crystal & space group & theory & lowest optical-branch frequency at the BZ center (negative for an imaginary mode) [cm-1] \\
\hline
Ga2SSeTe & Cm & SevenNet-0+D3(BJ) (machine-learned potential) & 44.37 \\